## Ta at the Σ13 (431)[-111] STGB in bcc Mo, Mo-site substitution, d = 2.3 Å from the GB plane, GB area per solute 1.01 nm²
r2SCAN meta-GGA results
remark: this method missed its lab check
segregation energy ΔE_seg from a bulk Mo substitutional site (negative if bound): 0.22 eV